Computed values

* tetragonal InPt2Y2 (P4/mbm): DFT (PBE) net spin moment 0.00 μ_B/atom
* hexagonal CrTa2B6 (P6/mmm): r2SCAN meta-GGA compression modulus 275 GPa